crystal	space group	system	functional	remark	result
Sn₂Pt₂S₄Te₃Se	-	2D sheet	DFT (PBEsol)	doubtful	EA 4.68 eV
LiPt6Zn	P4/mmm	neutral B interstitial, 32-atom cell, from the pure elements	r2SCAN meta-GGA	doubtful: it includes the strain energy of another functional's geometry	E_f 0.84 eV
Hf3VO8	Cm	-	WC	-	largest local magnetic moment (spin contribution) 0.964 μ_B
LiCaP (101̄0) surface	P6̄2m, No. 189	12.0 Å film	PET-MAD-S 1.6+D3(BJ) (machine-learned potential)	-	specific surface energy 1.30 J/m2
cubic perovskite KBiO3	Pm-3m	-	DFT (PBE)	-	atomic volume 15.7 Å³/atom
MnNi₂	-	slab model of the (110) surface, about 8 Å thick	WC	-	vacuum work function 4.17 eV
ordered Hf₀.₂₅Ti₀.₇₅O₂	Cm, No. 8	Nb dopant on a Ti site (NbTi) (site 1 of 3), 1 in 9	SevenNet-l3i5+D3(BJ) (machine-learned potential)	-	ΔE_sub 1.55 eV
FeCoNi₂ (110) surface	Pmm2, No. 25	8.1 Å film	DFT (PBE)	-	net spin moment 1.44 μ_B/atom